First-principles data

Task: estimate the optB86b-vdW result for the (110) surface of RuIrO4 in I41md (11.2 Å film).
Answer: work function 6.01 eV